Computed values

a regular B-N bond near the interface of h-BN on monolayer WSe2, 1.9 Å into the h-BN from interface 1, total charge 0, reaction: among the atoms of B-N + H2, a step that breaks H-H and forms B-H and N-H / HISS (remark: one path at one site in one model; a more direct path may be much lower; may include a change elsewhere in the stack; not checked against measurements) / forward barrier: 1.86 eV / reverse barrier: 0.56 eV
Si dangling bond back-bonded to three C atoms near the SiO$_2$/4H-SiC(11$\bar{2}$0) interface, 0.8 Å into the 4H-SiC from interface 2, total charge +1, reaction: Si-H + H on an anion → bare Si + H2 / r2SCAN (remark: one path at one site in one model; the H2 is bound to the site; the same calculation in HSE06 missed its lab check) / forward barrier: 0.95 eV / reverse barrier: 0.14 eV / reaction energy (final less initial state): 0.81 eV
near-interface N dangling bond with mixed back bonds (two Ga, one Al) for Si$_3$N$_4$ on polar-oriented Al$_{0.25}$Ga$_{0.75}$N, 0.9 Å into the Al0.25Ga0.75N from interface 2, the N face, (000-1), of Al0.25Ga0.75N against Si3N4, total charge 0, reaction: N• + H2 → N-H + H / LC-ωPBE (remark: one path at one site in one model; the released atom ends up bonded, not free; an end point may not be fully relaxed; more than one step, with one saddle converged; not checked against measurements) / forward barrier: 0.37 eV
Ga dangling bond back-bonded to three N atoms near the Al$_2$O$_3$/Al$_{0.25}$Ga$_{0.75}$N(0001) interface, 0.9 Å into the Al0.25Ga0.75N from interface 1, the Ga face, (0001), of Al0.25Ga0.75N against Al2O3, total charge 0, reaction: Ga• + H2 → Ga-H + H / r2SCAN (remark: one path at one site in one model; not checked against measurements) / forward barrier: 0.63 eV / reverse barrier: 0.07 eV / reaction energy (final less initial state): 0.56 eV